First-principles data

Formula, Theory, Remark, Log10 of the desorption rate constant in s⁻¹ (200 °C), Log10 of the desorption rate constant in s⁻¹ (300 °C), Log10 of the desorption rate constant in s⁻¹ (400 °C)
SiCl3CH3 adsorbed on Mo(110), detailed balance with unit sticking on optB88-vdW//rev-vdW-DF2, the same calculation in rev-vdW-DF2 missed its lab check on binding energies, 8.7, 9.9, 10.7
CHCCHCO adsorbed on Ru(10-11), detailed balance with unit sticking on RPBE//rev-vdW-DF2, the same calculation in rev-vdW-DF2 missed its lab check on binding energies, -17.5, -10.9, -6.3
CH3CH2NHCH3 on Rh(111), detailed balance with unit sticking on r²SCAN+rVV10//rev-vdW-DF2, the same calculation in rev-vdW-DF2 missed its lab check on binding energies; the slab's lower magnetic state isn't used, 0.5, 3.4, 5.4